Computed values

low-density non-crystalline InGaZnO4 (mass density 4.75 g/cm³), O atom (bonded to 2 In, 1 Ga and 1 Zn at 1.91 to 2.60 Å), pristine structure from quench run 7 | DFT-r2SCAN (remark: such values missed their lab check; a learned potential made the glass) | ¹⁷O C_Q: 5.08 MHz | EFG asymmetry parameter η: 0.17
a-InGaZnO (In:Ga:Zn = 1:1:4), O atom (bonded to 4 Zn at 1.92 to 2.07 Å), pristine structure from quench run 4 | r2SCAN with semicore states (remark: such values missed their lab check; a learned potential made the glass) | ¹⁷O C_Q: 1.22 MHz
amorphous In-Ga-Zn oxide (In:Ga:Zn = 1:4:1), O atom (bonded to 2 Ga and 1 Zn; 2.83 Å from the defect) at an O vacancy holding two H (charge +2; as one H on metal and a hydroxyl; the missing O was bonded to 3 Ga; nearest metals Ga at 1.8 Å, Ga at 2.4 Å, Ga at 2.8 Å, Ga at 2.9 Å and Ga at 3.1 Å) | DFT-r2SCAN (remark: such values missed their lab check; a learned potential made the glass) | ¹⁷O C_Q: 5.05 MHz | EFG asymmetry parameter η: 0.31
a-InGaZnO (In:Ga:Zn = 3:1:2), O atom (bonded to 3 In and 1 Zn; 2.73 Å from the defect) at interstitial H (charge -1; as H on metal; nearest metals Zn at 1.6 Å, In at 2.1 Å, Zn at 2.6 Å, Zn at 2.7 Å and Zn at 3.1 Å) | DFT-r2SCAN (remark: such values missed their lab check; a learned potential made the glass; usually not the lowest form at this charge; the sign means little, as η is near 1) | ¹⁷O C_Q: -1.45 MHz | EFG asymmetry parameter η: 0.95
a-InGaZnO (In:Ga:Zn = 4:1:1), O atom (bonded to 3 In at 2.06 to 2.09 Å) (the higher in coupling of 2 such), pristine structure from quench run 1 | r2SCAN with semicore states (remark: such values missed their lab check; a learned potential made the glass) | ¹⁷O C_Q: 5.47 MHz
amorphous In-Zn oxide (In:Zn = 1:2), O atom (bonded to 3 Zn; 1.53 Å from the defect) at interstitial H (charge +1; as a hydroxyl; nearest metals Zn at 2.3 Å, Zn at 2.4 Å, In at 2.4 Å, Zn at 2.4 Å and In at 2.8 Å) | LAK on r2SCAN geometries (remark: such values missed their lab check; a learned potential made the glass) | ¹⁷O C_Q: 3.22 MHz
amorphous oxide of In and Ga in the atomic ratio 1:1, O atom (bonded to 1 In and 3 Ga; 3.93 Å from the defect) at interstitial H (charge -1; as a hydroxyl; nearest metals Ga at 2.5 Å, In at 2.6 Å, Ga at 2.8 Å, In at 3.2 Å and In at 3.3 Å) | HSE06 on r2SCAN geometries (remark: such values missed their lab check; a learned potential made the glass; metals trap two of the electrons, and in HSE06 such forms are almost never as stable as charge +1) | ¹⁷O C_Q: -3.35 MHz
a-InGaZnO (In:Ga:Zn = 4:2:3), O atom (bonded to 2 In and 2 Zn at 2.04 to 2.18 Å), pristine structure from quench run 5 | LAK on r2SCAN geometries (remark: such values missed their lab check; a learned potential made the glass) | ¹⁷O C_Q: 2.35 MHz
amorphous In-Ga-Zn oxide (In:Ga:Zn = 5:1:3), O atom (bonded to 1 In and 3 Zn; to 2 In and 2 Zn without the defect; 3.39 Å from the defect) at interstitial H (charge -1; as a hydroxyl; nearest metals Zn at 2.4 Å, Zn at 2.5 Å, In at 2.5 Å, In at 2.9 Å and In at 3.3 Å) | LAK on r2SCAN geometries (remark: such values missed their lab check; a learned potential made the glass; it may ionize in a larger cell; metals trap two of the electrons, and in HSE06 such forms are almost never as stable as charge +1; includes a lasting rearrangement of the glass) | ¹⁷O C_Q: -2.32 MHz
amorphous oxide of Ga and Zn in the atomic ratio 1:1, O atom (bonded to 1 Ga and 2 Zn; 2.41 Å from the defect) at interstitial H (charge -1; as a hydroxyl; nearest metals Zn at 2.3 Å, Ga at 2.3 Å, Ga at 2.5 Å, Ga at 3.2 Å and Zn at 3.3 Å) | HSE06 on r2SCAN geometries (remark: such values missed their lab check; a learned potential made the glass; it may ionize in a larger cell; metals trap two of the electrons, and in HSE06 such forms are almost never as stable as charge +1; includes a lasting rearrangement of the glass) | ¹⁷O C_Q: 6.14 MHz
a-InGaZnO (In:Ga:Zn = 2:1:3), O atom (bonded to 2 In and 1 Zn; to 3 In and 1 Zn without the defect; 2.79 Å from the defect) at an O vacancy (charge 0; the missing O was bonded to 1 In, 2 Ga and 1 Zn; nearest metals Ga at 1.5 Å, In at 1.9 Å, Zn at 2.0 Å, Ga at 2.4 Å and In at 3.2 Å) | HSE06 on r2SCAN geometries (remark: such values missed their lab check; a learned potential made the glass) | ¹⁷O C_Q: 3.44 MHz
a-InGaZnO (In:Ga:Zn = 2:1:1), O atom (bonded to 3 In; 2.82 Å from the defect) at an O vacancy holding one H (charge -1; as H on metal; the missing O was bonded to 3 In and 1 Zn; nearest metals In at 2.0 Å, In at 2.1 Å, Zn at 2.3 Å, In at 2.5 Å and Zn at 3.3 Å) | LAK on r2SCAN geometries (remark: such values missed their lab check; a learned potential made the glass; it may ionize in a larger cell; metals trap two of the electrons, and in HSE06 such forms are almost never as stable as charge +1; includes a lasting rearrangement of the glass) | ¹⁷O C_Q: 4.94 MHz
amorphous oxide of In and Zn in the atomic ratio 1:5, O atom (bonded to 1 In and 4 Zn; to 4 Zn without the defect; 2.51 Å from the defect) at interstitial H (charge -1; as H on metal; nearest metals Zn at 1.6 Å, Zn at 1.9 Å, Zn at 2.4 Å, Zn at 2.4 Å and Zn at 2.9 Å) | LAK on r2SCAN geometries (remark: such values missed their lab check; a learned potential made the glass; usually not the lowest form at this charge) | ¹⁷O C_Q: 0.74 MHz
glassy Ga2O3, O atom (bonded to 3 Ga; 3.48 Å from the defect) at interstitial H (charge +1; as a hydroxyl; nearest metals Ga at 2.5 Å, Ga at 2.6 Å, Ga at 2.9 Å, Ga at 3.0 Å and Ga at 3.3 Å) | DFT-r2SCAN (remark: such values missed their lab check; a learned potential made the glass) | ¹⁷O C_Q: 6.44 MHz | EFG asymmetry parameter η: 0.30
amorphous oxide of Ga and Zn in the atomic ratio 2:1, O atom (bonded to 3 Ga; 3.05 Å from the defect) at an O vacancy (charge 0; the missing O was bonded to 2 Ga and 1 Zn; nearest metals Ga at 1.5 Å, Ga at 1.7 Å, Zn at 2.2 Å, Ga at 3.2 Å and Ga at 3.3 Å) | DFT-r2SCAN (remark: such values missed their lab check; a learned potential made the glass) | ¹⁷O C_Q: 5.27 MHz | EFG asymmetry parameter η: 0.61
a-InGaZnO (In:Ga:Zn = 2:1:2), O atom (bonded to 2 In, 1 Ga and 1 Zn; 3.23 Å from the defect) at interstitial H (charge +1; as a hydroxyl; nearest metals In at 2.5 Å, Zn at 2.7 Å, In at 2.8 Å, Ga at 2.9 Å and In at 3.1 Å) | DFT-r2SCAN (remark: such values missed their lab check; a learned potential made the glass) | ¹⁷O C_Q: -2.17 MHz | EFG asymmetry parameter η: 0.19
a-InGaZnO (In:Ga:Zn = 1:2:1), O atom (bonded to 2 In and 1 Ga; 3.71 Å from the defect) at interstitial H (charge +1; as a hydroxyl; nearest metals In at 2.7 Å, Ga at 2.9 Å, In at 2.9 Å, Ga at 3.2 Å and Ga at 3.3 Å) | DFT-r2SCAN (remark: such values missed their lab check; a learned potential made the glass; includes a lasting rearrangement of the glass) | ¹⁷O C_Q: 3.66 MHz | EFG asymmetry parameter η: 0.87
amorphous In-Ga-Zn oxide (In:Ga:Zn = 1:3:2), O atom (bonded to 2 Ga and 1 Zn at 1.84 to 2.00 Å), defect-free, quenched sample 3 | HSE06 on r2SCAN geometries (remark: such values missed their lab check; a learned potential made the glass) | ¹⁷O C_Q: 4.75 MHz
amorphous oxide of In and Zn in the atomic ratio 1:3, O atom (bonded to 1 In and 3 Zn at 2.01 to 2.18 Å), pristine structure from quench run 4 | HSE06 on r2SCAN geometries (remark: such values missed their lab check; a learned potential made the glass) | ¹⁷O C_Q: -1.76 MHz
amorphous In-Ga oxide (In:Ga = 3:1), O atom (bonded to 2 In and 1 Ga at 1.82 to 2.13 Å), defect-free, quenched sample 3 | HSE06 on r2SCAN geometries (remark: such values missed their lab check; a learned potential made the glass) | ¹⁷O C_Q: -3.36 MHz
amorphous oxide of In and Ga in the atomic ratio 1:5, O atom (bonded to 2 In and 2 Ga; 3.91 Å from the defect) at interstitial H (charge -1; as H on metal; nearest metals Ga at 1.5 Å, Ga at 2.5 Å, In at 2.5 Å, Ga at 3.0 Å and Ga at 3.2 Å) | HSE06 on r2SCAN geometries (remark: such values missed their lab check; a learned potential made the glass; usually not the lowest form at this charge; includes a lasting rearrangement of the glass; the sign means little, as η is near 1) | ¹⁷O C_Q: 3.50 MHz
amorphous oxide of In and Zn in the atomic ratio 5:1, O atom (bonded to 5 In; 2.93 Å from the defect) at interstitial H (charge -1; as a hydroxyl; nearest metals In at 2.6 Å, In at 2.7 Å, In at 2.8 Å, In at 2.9 Å and In at 2.9 Å) | LAK on r2SCAN geometries (remark: such values missed their lab check; a learned potential made the glass; it may ionize in a larger cell; metals trap two of the electrons, and in HSE06 such forms are almost never as stable as charge +1; includes a lasting rearrangement of the glass) | ¹⁷O C_Q: -1.72 MHz
amorphous In-Ga-Zn oxide (In:Ga:Zn = 2:2:1), O atom (bonded to 2 In and 1 Ga; 3.64 Å from the defect) at interstitial H (charge +1; as a hydroxyl; nearest metals Zn at 2.4 Å, In at 2.6 Å, In at 2.7 Å, Zn at 2.8 Å and Ga at 2.9 Å) | HSE06 on r2SCAN geometries (remark: such values missed their lab check; a learned potential made the glass) | ¹⁷O C_Q: 4.08 MHz
amorphous In-Ga-Zn oxide (In:Ga:Zn = 10:1:1), O atom (bonded to 3 In and 1 Ga; 2.51 Å from the defect) at interstitial H (charge -1; as H on metal; nearest metals In at 1.9 Å, In at 2.0 Å, Ga at 2.8 Å, Ga at 3.0 Å and In at 3.1 Å) | HSE06 on r2SCAN geometries (remark: such values missed their lab check; a learned potential made the glass; usually not the lowest form at this charge; the sign means little, as η is near 1) | ¹⁷O C_Q: 2.52 MHz
amorphous In-Ga-Zn oxide (In:Ga:Zn = 1:1:2), O atom (bonded to 1 Ga and 2 Zn at 1.86 to 2.06 Å), defect-free, quenched sample 3 | r2SCAN with semicore states (remark: such values missed their lab check; a learned potential made the glass) | ¹⁷O C_Q: 3.70 MHz
amorphous oxide of In and Zn in the atomic ratio 2:1, O atom (bonded to 1 In and 3 Zn; 3.23 Å from the defect) at an O vacancy (charge 0; the missing O was bonded to 2 In and 2 Zn; nearest metals In at 1.7 Å, Zn at 2.2 Å, In at 2.4 Å, Zn at 2.6 Å and Zn at 3.3 Å) | LAK on r2SCAN geometries (remark: such values missed their lab check; a learned potential made the glass) | ¹⁷O C_Q: -1.57 MHz
amorphous oxide of In and Ga in the atomic ratio 1:2, O atom (neighbours Ga at 1.87 Å (which has 3 O), Ga at 1.95 Å (5 O), In at 2.12 Å (5 O); 2.69 Å from the defect) at interstitial H (charge -1; as H on metal; nearest metals Ga at 1.5 Å, In at 3.0 Å, In at 3.0 Å, Ga at 3.1 Å and Ga at 3.2 Å) | HSE06 on r2SCAN geometries (remark: such values missed their lab check; a learned potential made the glass; usually not the lowest form at this charge) | ¹⁷O C_Q: -3.56 MHz | EFG asymmetry parameter η: 0.84
a-InGaZnO (In:Ga:Zn = 3:1:1), O atom (bonded to 4 In; 2.93 Å from the defect) at interstitial H (charge -1; as a hydroxyl; nearest metals In at 2.7 Å, In at 2.8 Å, In at 2.9 Å, In at 3.0 Å and Zn at 3.1 Å) | HSE06 on r2SCAN geometries (remark: such values missed their lab check; a learned potential made the glass; metals trap two of the electrons, and in HSE06 such forms are almost never as stable as charge +1; includes a lasting rearrangement of the glass) | ¹⁷O C_Q: 2.68 MHz